{"formula": "PbFe2SnO6", "sg": "R3", "case": "-2.4% uniaxial strain along [0001]", "xc": "PBE+U", "maximum local spin moment [μ_B]": 4.110}